Computed values

Calculations on the reaction Mo((CH3)3CN)2(N(CH3)2)2* + O* → Mo((CH3)3CN)2(CH3NCH2)(N(CH3)2)* + OH* on Mo(111) with RPBE//rev-vdW-DF2 yield an activation barrier with respect to the separately adsorbed reactants of 0.48 eV.
Calculations on the reaction RuCp2* + H* → Ru(Cp)* + CpH* on Ru(0001) with optB88-vdW//rev-vdW-DF2 (remark: the same calculation in rev-vdW-DF2 missed its lab check; the path may rise further; only an estimate, as no saddle converged) yield an activation barrier with respect to the separately adsorbed reactants of 0.80 eV.